Computed values

formula; space group; system; functional; remark; result
Cu3Ni3Sn2; Fmmm; +1.5% isotropic strain within the (100) plane; r2SCAN; doubtful; strain energy per atom 2.657 meV/atom
BaSr; Pm-3m; -; PBEsol; -; mean atomic volume 55.2 A^3/atom
LiScPtSi; F-43m; +1% biaxial strain in the (001) plane; WC; -; "strain energy per atom 1.461 meV/atom; ⟨σ_∥⟩ (tension positive) 1.669 GPa"
Y6Pd2LiZn3; I4mm; -; r2SCAN; without LO-TO splitting; highest phonon wavenumber at q = 0 (without LO–TO splitting) 341 cm^-1
NiSbTe; P3m1; -; rVV10; -; mean atomic volume 23.8 A^3/atom
Cs2Ba2BiSb; P-4m2; -; GAM; -; enthalpy of formation -0.36 eV per atom
Hf2Ge; I4/mcm; sheared by +1.5% between the [001] and [110] axes; r2SCAN; -; minimum optical phonon frequency ω_min at the Γ point (imaginary modes negative) 93.04 cm^-1
CoPtMn; Imm2; -; LDA; doubtful: it includes the strain energy of another functional's geometry; enthalpy of formation -0.03 eV per atom